Simulation summary

formula, system, method, remark, "infrared intensity (per cell, summed over both in-plane directions) [km/mol]"
otherwise H-passivated Si(001)-(2×1) surface, "band of the symmetric C-H stretch of CH3 bonded to Ge (one mode per cell) at the reacting site after the step SiH3CH3(g) → SiH3* + CH3* (at the two atoms of one dimer (bare Ge and bare Ge)), 2.4 nm² cell", PBEsol, "not checked against measurements; the product may have lower forms; rough, from few k-points", 0.0